Simulation summary

r2SCAN+rVV10 gives Bi4Au3Sm3 (I-43d) a ⟨q_Bader⟩(Sm) of 1.63 e, a ⟨q_Bader⟩(Au) of -1.13 e and a ⟨q_Bader⟩(Bi) of -0.37 e.

DFT-r2SCAN predicts that SnGaPdCa (R3m) has a ⟨q_Bader⟩(Ca) of 1.40 e, a ⟨q_Bader⟩(Pd) of -1.07 e, a ⟨q_Bader⟩(Ga) of -0.08 e and a ⟨q_Bader⟩(Sn) of -0.25 e.

DFT-r2SCAN predicts that Y10Ga3Bi3 (P-62m) has a ⟨q_Bader⟩(Y) of 1.32 e, a ⟨q_Bader⟩(Ga) of -2.32 e and a ⟨q_Bader⟩(Bi) of -2.00 e.

r2SCAN+U predicts that beta-UNiO4 has a ⟨q_Bader⟩(Ni) of 1.41 e, a ⟨q_Bader⟩(U) of 3.03 e and a ⟨q_Bader⟩(O) of -1.11 e.

DFT-r2SCAN gives Rh9Ta2Ti (P4/mmm) a ⟨q_Bader⟩(Ti) of 1.56 e, a ⟨q_Bader⟩(Ta) of 1.60 e and a ⟨q_Bader⟩(Rh) of -0.53 e.

r2SCAN+U predicts that Co2OF3 (Cmcm) has a ⟨q_Bader⟩(Co) of 1.67 e, a ⟨q_Bader⟩(O) of -1.05 e and a ⟨q_Bader⟩(F) of -0.76 e.

DFT-r2SCAN gives CuPd9Sc2 (P4/mmm) a ⟨q_Bader⟩(Sc) of 1.67 e, a ⟨q_Bader⟩(Pd) of -0.40 e and a ⟨q_Bader⟩(Cu) of 0.30 e.

r2SCAN+rVV10 predicts that BaAg2Rb2Cl6 (C2/m) has a ⟨q_Bader⟩(Rb) of 0.88 e, a ⟨q_Bader⟩(Ag) of 0.55 e, a ⟨q_Bader⟩(Ba) of 1.60 e and a ⟨q_Bader⟩(Cl) of -0.74 e.

r2SCAN+rVV10 gives C6H8MnN8O4 (Pnnm) a ⟨q_Bader⟩(Mn) of 1.56 e, a ⟨q_Bader⟩(C) of 1.28 e, a ⟨q_Bader⟩(O) of -1.28 e, a ⟨q_Bader⟩(N) of -0.84 e and a ⟨q_Bader⟩(H) of 0.32 e.

DFT-r2SCAN predicts that NaKSi2O5 (P21/c) has a ⟨q_Bader⟩(K) of 0.88 e, a ⟨q_Bader⟩(Na) of 0.89 e, a ⟨q_Bader⟩(Si) of 3.32 e and a ⟨q_Bader⟩(O) of -1.68 e.

DFT-r2SCAN predicts that Mo6NiSe8 (P1) has a ⟨q_Bader⟩(Ni) of 0.27 e, a ⟨q_Bader⟩(Mo) of 0.84 e and a ⟨q_Bader⟩(Se) of -0.66 e.

DFT-r2SCAN gives ReAgO4 (I41/a) a ⟨q_Bader⟩(Ag) of 0.85 e, a ⟨q_Bader⟩(Re) of 2.94 e and a ⟨q_Bader⟩(O) of -0.95 e.